DFT results

compound & system & method & remark & result \\
\hline
amorphous InGaZnO$_{4}$ with a surface OH density of 6.9 nm⁻² & surface O atom (bonded to Ga and In; accepting an H bond from N; 0.4 Å below the adsorbate-free surface's top heavy atom) beside reacted Ta(NMe2)5 (turned into C10H31N5Ta (with H from the slab, on Ga and O)), coverage 0.86 per nm² & HSE06 ΔSCF on r2SCAN+rVV10 geometries & its lab check passed, but had no case like this; one small patch, and a learned potential made the glass; the surface is metastable, as it has a lower form; other products may be lower & O 1s binding energy (referenced to the vacuum level of the adsorbate-free surface, calibrated to one measured line) 534.23 eV; ΔE$_{B}$(O 1s) relative to the substrate line -0.30 eV \\
amorphous Al2O3 with 7.2 OH per nm² & surface O atom (bonded to Al, and to P of the adsorbate; level with the adsorbate-free surface's top heavy atom) beside reacted PCl3 (split into Cl2P (on O) and HCl (with H from the slab, with no bond to the surface)), coverage 0.90 per nm² & PBEsol ΔSCF on r2SCAN+rVV10 geometries & its lab check passed, but had no case like this; one small patch, and a learned potential made the glass; the surface is metastable, as it has a lower form; other products may be lower & O 1s binding energy (referenced to the vacuum level of the adsorbate-free surface, calibrated to one measured line) 537.01 eV; ΔE$_{B}$(O 1s) relative to the substrate line 0.97 eV \\
hydroxyl-terminated monoclinic HfO$_{2}$ ($\bar{1}$11) (terminal OH: 2.3 nm⁻², bridging OH: 2.3 nm⁻², H$_{2}$O: 2.3 nm⁻²) & surface O atom (bonded to H and 2 Hf; donating an H bond to O; 1.0 Å below the surface's top heavy atom; one of 3 alike) & HSE06 ΔSCF on r2SCAN+rVV10 geometries & its lab check passed, but had no case like this & vacuum-referenced O 1s core-level binding energy calibrated against one experimental peak 536.34 eV; ΔE$_{B}$(O 1s) relative to the substrate line 1.61 eV \\
trimethylsilylated α-cristobalite SiO$_{2}$(101) (2.4 OSiMe3/nm², 2.4 OH/nm²) & O atom (in C5H10O2; bonded to C, and to Si of the surface) of reacted tBuCOOH (turned into C6H13O2 (with CH3 from the slab, on Si)), coverage 0.61 per nm² & r2SCAN ΔSCF on r2SCAN+rVV10 geometries & its lab check passed, but had no case like this; one of several forms of this termination; other products may be lower & O 1s binding energy (referenced to the vacuum level of the adsorbate-free surface, calibrated to one measured line) 536.98 eV; ΔE$_{B}$(O 1s) relative to the substrate line -0.28 eV; O 1s initial-state shift vs. the substrate line -0.05 eV; core-hole screening contribution to the O 1s BE shift relative to the substrate signal -0.23 eV \\
clean Si(100)-p(2×2) surface with asymmetric dimers & O atom (bonded to C, and to Si of the surface; O-C 1.20 Å, O-surface Si 1.95 Å) of intact adsorbed Mo(CO)6, coverage 0.85 per nm² & r2SCAN ΔSCF on r2SCAN+rVV10 geometries & its lab check passed, but had no case like this; at best metastable, as a reacted form is lower; less sure, as electrons probably drifted into a level that the hole pulls down & O 1s binding energy (referenced to the vacuum level of the adsorbate-free surface, calibrated to one measured line) 538.73 eV \\
hydroxylated monoclinic ZrO$_{2}$($\bar{1}$11) surface (4.5 bridging OH/nm²) & surface O atom (bonded to 4 Zr; 2.6 Å below the surface's top heavy atom; one of 6 alike) & HSE06 ΔSCF on r2SCAN+rVV10 geometries & its lab check passed, but had no case like this & vacuum-referenced O 1s core-level binding energy calibrated against one experimental peak 534.61 eV; ΔE$_{B}$(O 1s) relative to the substrate line -0.03 eV \\
Ru(0001) surface with a 1/4 ML p(2×2) oxygen adlayer in hcp hollow sites & surface O atom (bonded to 2 Ru, and to Si of the adsorbate; 0.5 Å above the adsorbate-free surface's top heavy atom) beside reacted SiMe2Cl2 (split into C2H6ClSi (on O and Ru) and Cl (on Ru)), coverage 0.99 per nm² & r2SCAN ΔSCF on r2SCAN+rVV10 geometries & its lab check passed, but had no case like this; other products may be lower & O 1s core-level binding energy relative to E$_{F}$ (calibrated against one experimental peak) 530.58 eV \\